DFT results

substitutional fluorine impurity (F_O) in low-density (5.24 g cm⁻³) amorphous InGaZnO₄, charge -1, as a fluoride ion, with two electrons trapped near it, with F bonded to Zn at 1.99 Å, In at 2.33 Å
functional: r2SCAN
remark: a learned potential made the glass; the ion has left its site, so it's more like an interstitial near a neutral vacancy
largest harmonic vibrational wavenumber with only the defect atoms free to move: 338 1/cm
net Bader charge of that fluorine atom: -0.82 e